Computed values

| formula | symmetry | functional | computed band gap [eV] |
|---|---|---|---|
| Ag₃AsS₄ | Pmn2₁, #31 | DFT-HSE06 | 1.57 |